We ran TPSS on the neutral tin vacancy (V_Sn) (4-fold site) in SnSi₃C (space group Cm) (30-atom cell) and found that its density of states within about 0.4 eV of the Fermi energy is 0.201 states/eV per atom.